## Sr10PbBi4HfO24 in P-1, Na on Sr's site
the study of a defect (r2SCAN, against HSE06's band edges) results
dopant formation energy at mid-gap: 1.18 eV

## Zr<sub>6</sub>Sn<sub>3</sub>C<sub>4</sub> in No. 194
DFT-r2SCAN results
magnetization M: 0.00 μ_B/atom

## Bi<sub>2</sub>O<sub>3</sub> in No. 62
DFT-HSE06 results
calculated E<sub>gap</sub>: 3.72 eV
measured: Bi2O3 (phase not stated): band gap 2.8 eV (n-type)

## BaZnS2 in P3121, (01-11) surface
DFT-r2SCAN results
remark: perhaps lowered by a distortion
γ<sub>surf</sub>: 0.55 J/m2

## Ca6Cu16Al7 in Fm-3m
DFT-r2SCAN results
bulk modulus: 81 GPa

## TlRhGeSeS3 in R-3
an optimally tuned hybrid (PBE-based) results
tuned amount of Fock exchange in the short range: 30.5 %
Wannier spread Ω of the orbital used for tuning: 2.91 Å²

## Y5Ag2Sb in I4/mcm
r2SCAN+rVV10 results
formation energy from the elements: -0.52 eV/atom

## LuIn<sub>3</sub>O<sub>6</sub> in No. 146
DFT-HSE06 results
calculated E<sub>g</sub> (direct): 3.54 eV
calculated band gap with SOC: 3.43 eV

## RePt in P-6m2
DFT-r2SCAN results
theoretical density: 21.38 g/cm³
formation energy with respect to competing phases: 191 meV per atom
E<sub>coh</sub> per atom: 6.62 eV/atom
total DOS at the Fermi energy: 0.81 per eV per atom

## Pt<sub>3</sub>Tl in No. 194
DFT-r2SCAN results
V/N: 16.9 Å3/atom

## NiAu<sub>3</sub> in No. 123
DFT-r2SCAN results
magnetization M: 0.00 μ_B/atom

## PrAl₃C₃ (praseodymium aluminum carbide) in P6̄m2, (101̄1) surface
DFT-r2SCAN results
remark: may be polar
γ<sub>surf</sub>: 1.93 J/m2

## Ga<sub>4</sub>Rh<sub>2</sub>O<sub>9</sub> in No. 165
DFT-r2SCAN results
theoretical density: 6.94 g/cm³
formation energy with respect to competing phases: 54 meV per atom
E<sub>coh</sub> per atom: 4.79 eV/atom

## Sc7O3N4 in R-3m, (01-18) surface
DFT-r2SCAN results
electron work function: 2.42 eV

## CaTiGe in No. 129
DFT-r2SCAN results
theoretical density: 3.98 g/cm³
formation energy with respect to competing phases: 69 meV per atom
E<sub>coh</sub> per atom: 4.18 eV/atom
total DOS at the Fermi energy: 0.60 per eV per atom

## Cr<sub>2</sub>CoB<sub>2</sub> in No. 71
DFT-r2SCAN results
formation energy from the elements: -0.27 eV/atom

## Ca3SiO5 in P4/ncc
DFT-r2SCAN results
theoretical density: 3.19 g/cm³
formation energy with respect to competing phases: 17 meV per atom
E<sub>coh</sub> per atom: 6.08 eV/atom
measured: Ca3SiO5 (rhombohedral, R3m): density 3.22 g/cm³

## Li2MgNi in P4mm
DFT-r2SCAN results
V/N: 15.9 Å3/atom

## CdZn<sub>3</sub>(OH)Se<sub>3</sub>Cl in No. 11, (001) facet
r2SCAN+rVV10 results
semilocal IP: 6.84 eV
electron affinity χ from a semilocal functional: 4.93 eV

## BaSrSF<sub>2</sub> in No. 38
an estimate of Ce³⁺'s light (r2SCAN+U ΔSCF and a learned potential's force constants) results
estimated Ce³⁺ Stokes shift: 0.28 eV
estimated spectral width of each of the two luminescence bands of trivalent cerium at room temperature: 210 meV

## Mg3Hf4Co4Cu3Sb7 in Imm2, (010) surface, no spin
DFT-r2SCAN results
γ<sub>surf</sub>: 1.28 J/m2

## InHfF5 in Cmcm
HSEsol results
V/N: 18.9 Å3/atom

## AgBe₄Au₇O₁₆ (silver beryllium gold oxide) in C2/m
DFT-r2SCAN results
electronic part of the relative permittivity at the r²SCAN level: 6.49

## Al₄SbSiTe₃ in C2/m
r2SCAN+D4 results
theoretical density: 3.97 g/cm³
formation energy with respect to competing phases: 41 meV per atom

## Ba<sub>2</sub>Ir<sub>9</sub>Al<sub>9</sub> in No. 129
r2SCAN+rVV10 results
shear elastic modulus: 59 GPa
modulus of elasticity: 141 GPa

## ScNbFeAl<sub>3</sub> in No. 8, (110) facet
DFT-r2SCAN results
γ<sub>surf</sub>: 1.68 J/m2

## normal spinel MgIn<sub>2</sub>S<sub>4</sub>
r2SCAN+rVV10 results
theoretical density: 4.07 g/cm³
formation energy with respect to competing phases: -10 meV per atom
E<sub>coh</sub> per atom: 3.83 eV/atom
measured: density 4.132 g/cm³ (spinel, X-ray density)

## Zn<sub>5</sub>Ga<sub>16</sub>Sn<sub>3</sub>SbAs<sub>23</sub> in No. 1, (01-2) facet
DFT-r2SCAN results
γ<sub>surf</sub>: 0.78 J/m2

## Tl<sub>2</sub>Zn<sub>3</sub>S<sub>4</sub> in No. 72
DFT-r2SCAN results
magnetization M: 0.00 μ_B/atom

## Cu<sub>2</sub>O in No. 12, (401) facet
r2SCAN+U+rVV10 results
IP: 6.03 eV
measured: Cu2O (Pn-3m): ionisation energy 5.4 eV

## FeCo<sub>2</sub>As<sub>3</sub> in No. 62
DFT-r2SCAN results
magnetization M: 0.09 μ_B/atom

## MgCr<sub>2</sub>O<sub>7</sub> in No. 205
DFT-r2SCAN results
V/N: 16.2 Å3/atom